DFT results

Calculations on a (100)-oriented film of MoCo$_2$Pt (about 7 Å thick, with iridium in place of the outermost cobalt) with TM yield a work function of 5.16 eV.